{"formula": "ordered Ba0.4Sr0.6O", "sg": "R-3m", "xc": "r2SCAN", "density [g/cm³]": 5.47, "decomposition energy (negative if stable) [meV atom⁻¹]": 22, "cohesive energy (E_coh) [eV atom⁻¹]": 5.23}
{"formula": "La2 Ni5 Sc3", "sg": "Cmcm", "xc": "r2SCAN", "density [g/cm³]": 6.27, "decomposition energy (negative if stable) [meV atom⁻¹]": 60, "cohesive energy (E_coh) [eV atom⁻¹]": 4.66, "DOS at the Fermi level [per eV per atom]": 0.80}
{"formula": "Cu5Co13O24", "sg": "P1", "xc": "r2SCAN+U", "density [g/cm³]": 6.10}
{"formula": "rutile MoO2", "sg": "P42/mnm", "xc": "r2SCAN+U", "density [g/cm³]": 6.13, "DOS at the Fermi level [per eV per atom]": 0.10, "experimental value": "MoO2 (rutile-type): density = 6.47 g/cm³"}
{"formula": "Sb4 Sr5 V1", "sg": "R3", "xc": "r2SCAN", "density [g/cm³]": 4.85, "decomposition energy (negative if stable) [meV atom⁻¹]": 46, "cohesive energy (E_coh) [eV atom⁻¹]": 3.47}
{"formula": "In1 Nb3 O6", "sg": "P-1", "xc": "r2SCAN", "density [g/cm³]": 5.83, "decomposition energy (negative if stable) [meV atom⁻¹]": 68, "cohesive energy (E_coh) [eV atom⁻¹]": 6.32, "DOS at the Fermi level [per eV per atom]": 0.19}
{"formula": "Cs12CrAs14O4I4", "sg": "P1", "case": "no spin", "xc": "r2SCAN+rVV10", "density [g/cm³]": 4.16, "cohesive energy (E_coh) [eV atom⁻¹]": 3.19}
{"formula": "SrCuC", "sg": "Pmmn", "xc": "r2SCAN", "density [g/cm³]": 4.53, "decomposition energy (negative if stable) [meV atom⁻¹]": 147, "cohesive energy (E_coh) [eV atom⁻¹]": 4.41, "DOS at the Fermi level [per eV per atom]": 0.18}
{"formula": "Al2 Co1 Ga1", "sg": "Pnma", "xc": "r2SCAN", "density [g/cm³]": 5.38, "decomposition energy (negative if stable) [meV atom⁻¹]": 42, "cohesive energy (E_coh) [eV atom⁻¹]": 3.97, "DOS at the Fermi level [per eV per atom]": 0.25}
{"formula": "C1 O4 Zr3", "sg": "P-3m1", "xc": "r2SCAN+rVV10", "density [g/cm³]": 6.30, "decomposition energy (negative if stable) [meV atom⁻¹]": 78, "cohesive energy (E_coh) [eV atom⁻¹]": 7.66, "DOS at the Fermi level [per eV per atom]": 0.03}
{"formula": "Mn1 Rh6 Sc4 Si6", "sg": "Im-3m", "xc": "r2SCAN", "density [g/cm³]": 6.47, "decomposition energy (negative if stable) [meV atom⁻¹]": 52, "cohesive energy (E_coh) [eV atom⁻¹]": 5.72, "DOS at the Fermi level [per eV per atom]": 0.42}
{"formula": "CaIn2O2", "sg": "P-3m1", "xc": "r2SCAN", "density [g/cm³]": 5.15, "decomposition energy (negative if stable) [meV atom⁻¹]": 278, "cohesive energy (E_coh) [eV atom⁻¹]": 4.15, "DOS at the Fermi level [per eV per atom]": 0.24}